DFT results

trigonal tellurium, (0001) face, film 5.9 angstroms in thickness
functional: PBEsol
surface energy γ: 0.22 J/m²

trigonal AlBN2 (P3m1), (11-20) face, film 7.1 angstroms in thickness
functional: r2SCAN
remark: doubtful: it includes the strain energy of another functional's geometry
surface energy γ: 1.21 J/m²

La2Ni2In (P4/mbm), (100) surface, 7.5 Å film
functional: PBEsol
surface energy γ: 1.19 J/m²

trigonal C3Hf2Zr (P-3m1), (10-10) face, film 5.7 angstroms in thickness
functional: PBE
surface energy γ: 3.78 J/m²

In5N2P3 (Imm2), (100) surface, 3.9 Å film
functional: PBEsol
surface energy γ: 0.61 J/m²

orthorhombic SnTi3, (001) face, film 4.7 angstroms in thickness
functional: PET-OMAD-S (machine-learned potential)
surface energy γ: 1.56 J/m²

tetragonal Au2Y3 (P4/mbm), (100) face, film 12.1 angstroms in thickness
functional: r2SCAN
remark: doubtful: it includes the strain energy of another functional's geometry
surface energy γ: 1.24 J/m²

trigonal HfN3VZr (P3m1), (11-20) face, film 9.5 angstroms in thickness
functional: PBE
remark: doubtful
surface energy γ: 2.23 J/m²

trigonal CoNi2Si6 (P-3m1), (11-20) face, film 5.7 angstroms in thickness
functional: PBE
surface energy γ: 1.46 J/m²

rhombohedral PbSeSnTe (R3m), (11-20) face, film 8.8 angstroms in thickness
functional: PBE
remark: doubtful: it includes the strain energy of another functional's geometry
surface energy γ: 0.22 J/m²

rhombohedral AlGaO3 (R3c), (11-20) face, film 9.9 angstroms in thickness
functional: PBE+D3
remark: doubtful: it includes the strain energy of another functional's geometry
surface energy γ: 2.04 J/m²

hexagonal MoN2Ti (P-6m2), (11-20) face, film 5.7 angstroms in thickness
functional: PET-OMAD-S (machine-learned potential)
surface energy γ: 2.30 J/m²

CuPt-ordered Ga2PAs (R3m), (11-20) surface, 3.9 Å film
functional: PBE
remark: doubtful: it includes the strain energy of another functional's geometry
surface energy γ: 0.49 J/m²

orthorhombic copper germanium selenide, (010) face, film 5.9 angstroms in thickness
functional: PET-OMat-S (machine-learned potential)
surface energy γ: 0.26 J/m²

Hf4TiC5 (C2/m), (100) surface, 13.9 Å film
functional: PBEsol
surface energy γ: 4.29 J/m²

monoclinic AgKS4Sb2 (C2), (100) face, film 13.6 angstroms in thickness
functional: PBEsol
surface energy γ: 0.09 J/m²